| Crystal | System | Functional | Remark | Result |
|---|---|---|---|---|
| β-N4Si3 | arsenic substitutional on silicon (As_Si), defect charge of -1 | r2SCAN | such values missed their lab check | initial-state N 1s ΔBE referenced to the defect-free host (1 atom, distance to defect center 3.6 Å, algebraic minimum over 2 nonequivalent sites at that distance) -0.76 eV; initial-state chemical shift of the nitrogen 1s binding energy, referenced to the perfect lattice, for the atom with the higher value of 2 distinct kinds lying 3.6 Å from the centre of the defect -0.29 eV; Si 2p EB(defective) − EB(pristine) in the initial-state picture for an atom 3.7 Å from the defect centre -1.50 eV; N 1s EB(defective) − EB(pristine) in the initial-state picture for an atom 4.0 Å from the defect centre -0.71 eV; initial-state EB(defective) − EB(pristine) for N 1s, averaged over 2 atoms 4.9 Å from the defect center -0.72 eV; N 1s EB(defective) − EB(pristine) in the initial-state picture for an atom 5.2 Å from the defect centre -0.86 eV |
| w-AlN | chlorine substitutional on nitrogen (Cl_N), defect charge of +2 | r2SCAN | such values missed their lab check | mean N 1s BE shift vs. defect-free bulk in the initial-state approximation (3 atoms 3.1 Å from the defect centre, lower-valued of 2 groups at this distance) 0.93 eV; initial-state ΔEB(N 1s) w.r.t. perfect crystal (avg. of 6 atoms at r = 3.1 Å from defect center, higher-valued of 2 site types at this r) 1.07 eV; initial-state EB(defective) − EB(pristine) for N 1s, averaged over 3 atoms 3.2 Å from the defect center 1.13 eV; N 1s EB(defective) − EB(pristine) in the initial-state picture for an atom 4.7 Å from the defect centre 1.44 eV |
| wurtzite GaN | nitrogen–tin complex (N_i–Sn_Ga), defect charge of 0 | r2SCAN | such values missed their lab check | N 1s EB(defective) − EB(pristine) in the initial-state picture for an atom 1.0 Å from the defect centre -0.47 eV; N 1s EB(defective) − EB(pristine) in the initial-state picture for an atom 1.5 Å from the defect centre -0.47 eV; N 1s EB(defective) − EB(pristine) in the initial-state picture for an atom 2.4 Å from the defect centre 0.23 eV; N 1s EB(defective) − EB(pristine) in the initial-state picture for an atom 2.5 Å from the defect centre 0.25 eV; N 1s EB(defective) − EB(pristine) in the initial-state picture for an atom 2.9 Å from the defect centre 0.23 eV; N 1s EB(defective) − EB(pristine) in the initial-state picture for an atom 3.1 Å from the defect centre -0.26 eV |